Computed values

Task: estimate the DFT-r2SCAN result for monoclinic MnPtNi2 (space group C2/m).
Answer: volume 13 Å³/atom

Task: estimate the DFT-PBEsol result for hexagonal TiS (space group P63/mmc) (strained +3% in shear between [11-20] and [1-100]).
Answer: computed band gap 0.0 eV

Task: estimate the DFT-PBEsol result for BaHgSe2 (space group Amm2) (+2% uniaxial strain along [100], other dimensions held) (remark: doubtful).
Answer: mean electronic relative permittivity 8.225 and long-wavelength refractive index (mean over directions) 2.868

Task: estimate the r2SCAN+SOC result for Cu2NiSiO4 (space group P2/m) (+1.6% uniaxial strain along [001]).
Answer: largest spin moment on one atom 1.616 μB and largest orbital moment on one atom, in size 0.078 μB

Q: What does DFT-PBEsol give for tetragonal NbWC (space group P4/nmm)?
A: The phonon-limited resistivity at 300 K is 24 μΩ cm.

Task: estimate the DFT-HSE06 result for cubic Ti2NbPd (space group Fm-3m).
Answer: computed band gap 0.0 eV

Q: What does MACE-MPA-0 (machine-learned potential) give for tetragonal TaAu (space group P4/nmm)?
A: The formation energy is -0.1 eV/atom.

Q: What does DFT-r2SCAN give for monoclinic BiPS2I2 (space group Pm)?
A: The mean electron effective mass is 0.36 m_e.

Q: What does DFT-r2SCAN give for W (space group Im-3m)?
A: The lattice constant a is 3.168 Å, the density is 19.20 g/cm³, the mean distance to the nearest neighbour is 2.744 Å, the shortest distance from W to its first shell of neighbours is 2.744 Å and the longest distance from W to its first shell of neighbours is 2.744 Å.
As measured, W (Im-3m) has a = 3.166 Å (bcc, x-ray powder diffraction) and a density of 19.1 g/cm³ (given as specific gravity).

Q: What does PET-OMAD-S (machine-learned potential) give for monoclinic CuInTe2 (space group Cm)?
A: The highest zone-centre vibration of the computed cell is 191.8 cm⁻¹.

Q: What does HSE06+D3 give for Hf3TeS2H3Br3 (space group Cm)?
A: The computed band gap is 2.7 eV.

Q: What does DFT-PBEsol give for tetragonal RbLiCdTe2 (space group I-4m2) (remark: without LO-TO splitting)?
A: The highest zone-center phonon frequency is 280 cm-1.